Calculated properties

CaSi2 (space group R-3m), 0.2 at.% excess Ca | r2SCAN + transition-state theory with r2SCAN vibrations (remark: this method missed its lab check on diffusion in compounds; a lower path may exist) | Ea(Si, ⊥ c, 300 °C) for net transport, non-tracer 0.62 eV | lg(D⊥c/(cm²/s)) of Si, net-transport non-tracer diffusivity, T = 100 °C -11.2 | lg(D⊥c/(cm²/s)) of Si, net-transport non-tracer diffusivity, T = 300 °C -8.2 | lg(D⊥c/(cm²/s)) of Si, net-transport non-tracer diffusivity, T = 400 °C -7.4 | D0 of Si for net transport (not tracer), ⟂ c 0.002 cm²/s | activation volume for Si diffusion perpendicular to the c axis, net transport rather than tracer -0.10 atomic volumes
ZrSi2 (space group Cmcm), 0.2 at.% excess Zr | PBEsol + transition-state theory with r2SCAN vibrations (remark: the same calculation in r2SCAN missed its lab check on diffusion in compounds; a lower path may exist) | local Arrhenius slope at 300 °C, as an activation energy, of the net-transport (not tracer) diffusivity of Si in the b direction 1.82 eV | base-10 logarithm of the net-transport diffusion coefficient of silicon along [010], as distinct from its tracer value, in cm²/s at 100 °C -26.6 | base-10 logarithm of the net-transport diffusion coefficient of silicon along [010], as distinct from its tracer value, in cm²/s at 300 °C -18.0 | base-10 logarithm of the net-transport diffusion coefficient of silicon along [010], as distinct from its tracer value, in cm²/s at 400 °C -15.6
OsSi (space group Pm-3m), Os-rich by 0.2 at.% | PBEsol + transition-state theory with r2SCAN vibrations (remark: the same calculation in r2SCAN missed its lab check on diffusion in compounds; a lower path may exist) | local Arrhenius slope at 300 °C, as an activation energy, of the net-transport (not tracer) diffusivity of Si 2.12 eV | log₁₀(D / cm² s⁻¹) for net Si transport at 100 °C (non-tracer) -32.1 | log₁₀(D / cm² s⁻¹) for net Si transport at 300 °C (non-tracer) -22.1 | log₁₀(D / cm² s⁻¹) for net Si transport at 400 °C (non-tracer) -19.4
ScSi (space group Cmcm), stoichiometric compound | PBEsol + transition-state theory with r2SCAN vibrations (remark: the same calculation in r2SCAN missed its lab check on diffusion in compounds; a lower path may exist) | activation energy for net-transport (non-tracer) diffusion of Si along the c axis at 300 °C 2.86 eV | log10 of the mass-transport (non-tracer) diffusion coefficient of Si along the c axis in cm²/s at 100 °C -39.8 | log10 of the mass-transport (non-tracer) diffusion coefficient of Si along the c axis in cm²/s at 300 °C -26.4 | log10 of the mass-transport (non-tracer) diffusion coefficient of Si along the c axis in cm²/s at 400 °C -22.6
Ni2Si (space group Pnma), Si-rich by 0.2 at.% | r2SCAN + transition-state theory with r2SCAN vibrations (remark: this method missed its lab check on diffusion in compounds; a lower path may exist) | local Arrhenius slope at 300 °C, as an activation energy, of the net-transport (not tracer) diffusivity of Si in the b direction 1.02 eV | base-10 logarithm of the net-transport diffusion coefficient of silicon along [010], as distinct from its tracer value, in cm²/s at 100 °C -22.6 | base-10 logarithm of the net-transport diffusion coefficient of silicon along [010], as distinct from its tracer value, in cm²/s at 300 °C -17.2 | base-10 logarithm of the net-transport diffusion coefficient of silicon along [010], as distinct from its tracer value, in cm²/s at 400 °C -15.9 | pre-exponential factor of the net-transport (non-tracer) diffusion coefficient of Si along the b axis 7e-09 cm²/s | Va of D_Si parallel to the b-axis (net-transport diffusivity, not tracer) -0.82 atomic volumes
CaSi (space group Cmcm), stoichiometric compound | r2SCAN + transition-state theory with r2SCAN vibrations (remark: this method missed its lab check on diffusion in compounds; a lower path may exist; uses lower magnetic states in which it wasn't relaxed) | diffusion activation energy Q of Si along [100] for net transport, not tracer diffusion, at 300 °C 3.17 eV | log₁₀ of the a-axis Si diffusivity for net mass transport (not the tracer diffusivity) in cm²/s at 100 °C -43.1 | log₁₀ of the a-axis Si diffusivity for net mass transport (not the tracer diffusivity) in cm²/s at 300 °C -28.1 | log₁₀ of the a-axis Si diffusivity for net mass transport (not the tracer diffusivity) in cm²/s at 400 °C -24.0 | pre-exponential term D0 of Si diffusion along [100] (net transport, not tracer) 0.5 cm²/s | activation volume ΔV* of the net-transport diffusion coefficient of Si along a (not the tracer coefficient) 0.15 atomic volumes
TiSi2 (space group Fddd), Si-rich by 0.2 at.%, a < b < c | RPBE + transition-state theory with r2SCAN vibrations (remark: the same calculation in r2SCAN missed its lab check on diffusion in compounds; leaves out a mechanism that could be faster; a lower path may exist) | activation energy for net-transport (non-tracer) diffusion of Si along the c axis at 300 °C 1.70 eV | log10 of the mass-transport (non-tracer) diffusion coefficient of Si along the c axis in cm²/s at 100 °C -25.6 | log10 of the mass-transport (non-tracer) diffusion coefficient of Si along the c axis in cm²/s at 300 °C -17.6 | log10 of the mass-transport (non-tracer) diffusion coefficient of Si along the c axis in cm²/s at 400 °C -15.4
NbSi2 (space group P6222), 0.2 at.% excess Si | PBEsol + transition-state theory with r2SCAN vibrations (remark: the same calculation in r2SCAN missed its lab check on diffusion in compounds; a lower path may exist) | Ea(Si, ⊥ c, 300 °C) for net transport, non-tracer 2.79 eV | lg(D⊥c/(cm²/s)) of Si, net-transport non-tracer diffusivity, T = 100 °C -39.6 | lg(D⊥c/(cm²/s)) of Si, net-transport non-tracer diffusivity, T = 300 °C -26.4 | lg(D⊥c/(cm²/s)) of Si, net-transport non-tracer diffusivity, T = 400 °C -22.8
YSi (space group Cmcm), 0.2 at.% excess Y | PBEsol + transition-state theory with r2SCAN vibrations (remark: the same calculation in r2SCAN missed its lab check on diffusion in compounds; a lower path may exist) | activation energy for net-transport (non-tracer) diffusion of Si along the c axis at 300 °C 1.32 eV | log10 of the mass-transport (non-tracer) diffusion coefficient of Si along the c axis in cm²/s at 100 °C -20.5 | log10 of the mass-transport (non-tracer) diffusion coefficient of Si along the c axis in cm²/s at 300 °C -14.3 | log10 of the mass-transport (non-tracer) diffusion coefficient of Si along the c axis in cm²/s at 400 °C -12.5
RhSi (space group Pnma), 0.2 at.% excess Si | RPBE + transition-state theory with r2SCAN vibrations (remark: the same calculation in r2SCAN missed its lab check on diffusion in compounds; a lower path may exist) | activation energy for net-transport (non-tracer) diffusion of Si along the c axis at 300 °C 1.81 eV | log10 of the mass-transport (non-tracer) diffusion coefficient of Si along the c axis in cm²/s at 100 °C -26.6 | log10 of the mass-transport (non-tracer) diffusion coefficient of Si along the c axis in cm²/s at 300 °C -18.1 | log10 of the mass-transport (non-tracer) diffusion coefficient of Si along the c axis in cm²/s at 400 °C -15.8
IrSi (space group Pnma), 0.2 at.% excess Ir | r2SCAN + transition-state theory with r2SCAN vibrations (remark: this method missed its lab check on diffusion in compounds; the perfect crystal would probably distort at 0 K; a lower path may exist; the crystal distorts easily, so it may depend on the cell; may not be converged with the cell's size) | diffusion activation energy Q of Si along [100] for net transport, not tracer diffusion, at 300 °C 2.08 eV | log₁₀ of the a-axis Si diffusivity for net mass transport (not the tracer diffusivity) in cm²/s at 100 °C -33.4 | log₁₀ of the a-axis Si diffusivity for net mass transport (not the tracer diffusivity) in cm²/s at 300 °C -23.6 | log₁₀ of the a-axis Si diffusivity for net mass transport (not the tracer diffusivity) in cm²/s at 400 °C -20.9 | pre-exponential term D0 of Si diffusion along [100] (net transport, not tracer) 5e-06 cm²/s | activation volume ΔV* of the net-transport diffusion coefficient of Si along a (not the tracer coefficient) 0.75 atomic volumes
Pd2Si (space group P-62m), Si-rich by 0.2 at.% | PBEsol + transition-state theory with r2SCAN vibrations (remark: the same calculation in r2SCAN missed its lab check on diffusion in compounds; a lower path may exist; the crystal distorts easily, so it may depend on the cell) | Ea(Si, ⊥ c, 300 °C) for net transport, non-tracer 2.57 eV
TaSi2 (space group P6_222), stoichiometric compound | PBEsol + transition-state theory with r2SCAN vibrations (remark: the same calculation in r2SCAN missed its lab check on diffusion in compounds; a lower path may exist) | activation energy for net-transport (non-tracer) diffusion of Si along the c axis at 300 °C 2.97 eV | log10 of the mass-transport (non-tracer) diffusion coefficient of Si along the c axis in cm²/s at 100 °C -41.6 | log10 of the mass-transport (non-tracer) diffusion coefficient of Si along the c axis in cm²/s at 300 °C -27.6 | log10 of the mass-transport (non-tracer) diffusion coefficient of Si along the c axis in cm²/s at 400 °C -23.7
W5Si3 (space group I4/mcm), W-rich by 0.2 at.% | r2SCAN + transition-state theory with r2SCAN vibrations (remark: this method missed its lab check on diffusion in compounds; leaves out a mechanism that could be faster; a lower path may exist) | activation energy for net-transport (non-tracer) diffusion of Si along the c axis at 300 °C 1.68 eV | log10 of the mass-transport (non-tracer) diffusion coefficient of Si along the c axis in cm²/s at 100 °C -26.7 | log10 of the mass-transport (non-tracer) diffusion coefficient of Si along the c axis in cm²/s at 300 °C -18.8 | log10 of the mass-transport (non-tracer) diffusion coefficient of Si along the c axis in cm²/s at 400 °C -16.6 | D0 of Si for net transport (not tracer), ∥ c 9e-05 cm²/s | activation volume for net-transport (non-tracer) diffusion of Si along the c axis 0.58 atomic volumes